Calculated properties

* Mg2ZrRh (F-43m), Sn substituting for Mg (next to 4 Mg and 4 Zr), 1 in 16: optB88-vdW (remark: doubtful: it includes the strain energy of another functional's geometry) substitution energy -0.84 eV
* triclinic ScSbSe$_2$Te (P1, triclinic), Br on the Te site (Br$_{\mathrm{Te}}$) (next to 2 Sb and 1 Sc), site fraction 1/6: DFT (LDA) (remark: doubtful: it includes the strain energy of another functional's geometry) substitution energy -0.29 eV
* triclinic SnMoS$_2$Se$_2$ (P1, triclinic), Cl on the S site (Cl$_{\mathrm{S}}$) (site 1 of 4), site fraction 1/12: rVV10 substitution energy -1.16 eV
* HfCoNiSi3 (R3m), Pt substituting for Ni, 1 in 4: AM05 (remark: doubtful: it includes the strain energy of another functional's geometry) substitution energy -0.60 eV
* orthorhombic ZnSiPAs (I2$_1$2$_1$2$_1$, orthorhombic), Bi on the P site (Bi$_{\mathrm{P}}$), site fraction 1/8: DFT-r2SCAN substitution energy 1.80 eV
* Na2Li2CaBi2 (R-3m), P substituting for Bi, 1 in 8: DFT-r2SCAN substitution energy -0.05 eV
* CrB-type NbB, Pt on the Nb site (Pt$_{\mathrm{Nb}}$), site fraction 1/14: DFT-r2SCAN substitution energy 2.43 eV
* orthorhombic Sr$_3$Cu$_2$O$_5$ (Immm, orthorhombic), N on the O site (N$_{\mathrm{O}}$) (site 2 of 3), site fraction 1/25: DFT-r2SCAN substitution energy 4.75 eV